We ran HSE06@PBE on ordered CdS$_{0.75}$Se$_{0.25}$ (#6) and found that its calculated band gap is 1.83 eV.

We ran HSEsol on titanium dioxide (TiO$_2$) (#137) and found that its calculated band gap is 3.86 eV. Experiment gives TiO2 (phase not stated) a band gap of 3.0 eV (298 K).

We ran DFT (PBE) on ordered In$_{0.5}$Ga$_{0.5}$ (#119) and found that its calculated band gap is 0.00 eV.

We ran HSE06@PBE on α-cristobalite SiO2 (P41212) (+2.4% biaxial strain in the (001) plane, other dimensions held) and found that its calculated band gap is 7.20 eV. Measurements on unstrained SiO2 (amorphous, fused silica) find a band gap of 8.9 eV.